Compound	Symmetry	Theory	Result
Sc3P	#62	PBEsol, at 300 K with vibrations	mean atomic volume at T = 300 K from the PBEsol functional with lattice vibrations 20.03 Å3/atom
ScP5	#11	r2SCAN with independent particles and G0W0's gap	ε∞ (IPA) 13.33; polarization anisotropy of the absorption onset 0.33 eV; photovoltaic efficiency limit for an absorber thickness of 500 nm 15.4 %